First-principles data

| Compound | Symmetry | Theory | Result |
|---|---|---|---|
| La4Ni3Ge8 | Pmm2 | r²SCAN | 4s-projected electron count per Ge site in the occupied bands 1.4; mean energy of the filled germanium 4s states measured from the Fermi level -8.51 eV; 4p-projected electron count per Ge site in the occupied bands 2.8; mean energy of the filled germanium 4p states measured from the Fermi level -2.80 eV |
| Cm4Si3S12 | R3c, rhombohedral | r²SCAN | E_hull 12 meV atom⁻¹; cohesive energy (E_coh) 4.97 eV/atom; ρ 5.84 g/cc; net magnetic moment 0.00 μB per formula unit; energy of formation including the spin-orbit interaction -1.553 eV/atom |